Computed values

With LAK on r²SCAN geometries, we obtain for an O atom (bonded to 4 In; 3.70 Å from the defect) at an O vacancy (charge +2; the missing O was bonded to 3 In and 1 Ga; nearest metals In at 2.4 Å, In at 2.4 Å, Ga at 2.5 Å, In at 2.6 Å and Ga at 3.1 Å) in amorphous In-Ga oxide (In:Ga = 1:1) (remark: such values missed their lab check; a learned potential made the glass; includes a lasting rearrangement of the glass) a C_Q (e²qQ/h) of ¹⁷O of -0.79 MHz.

Calculations on an O atom (bonded to 3 In and 1 Zn; 2.79 Å from the defect) at an O vacancy (charge +2; the missing O was bonded to 2 In and 2 Zn; nearest metals Zn at 2.0 Å, In at 2.2 Å, Zn at 2.3 Å, In at 2.4 Å and In at 3.6 Å) in amorphous indium zinc oxide with an atomic In:Zn ratio of 2:1 with LAK on r²SCAN geometries (remark: such values missed their lab check; a learned potential made the glass; includes a lasting rearrangement of the glass) yield a C_Q (e²qQ/h) of ¹⁷O of 1.31 MHz.

With r2SCAN meta-GGA, we obtain for an O atom (neighbours Ga at 1.90 Å (which has 4 O), Zn at 1.99 Å (4 O), Zn at 2.07 Å (4 O), Zn at 2.10 Å (4 O); 2.2 Å from the defect) at an O vacancy (charge +2; the missing O was bonded to 2 Ga and 1 Zn; nearest metals Ga at 2.0 Å, Zn at 2.5 Å, Zn at 3.1 Å, Ga at 3.2 Å and Zn at 3.4 Å) in amorphous In-Ga-Zn oxide (In:Ga:Zn = 1:3:6) (remark: such values missed their lab check; a learned potential made the glass; includes a lasting rearrangement of the glass) a C_Q (e²qQ/h) of ¹⁷O of -2.93 MHz and a η (EFG) of 0.64.

Calculations on an O atom (bonded to 3 Ga; 3.43 Å from the defect) at an O vacancy with one H 2.5 Å away (charge -1; as H on metal; the missing O was bonded to 2 Ga and 2 Zn; the metals nearest to the vacant site are Zn at 1.6 Å, Ga at 2.1 Å, Ga at 2.2 Å, Zn at 2.4 Å and Ga at 3.6 Å) in amorphous gallium zinc oxide with an atomic Ga:Zn ratio of 2:1 with HSE06 on r²SCAN geometries (remark: such values missed their lab check; a learned potential made the glass; metals trap two of the electrons) yield a C_Q (e²qQ/h) of ¹⁷O of 6.74 MHz.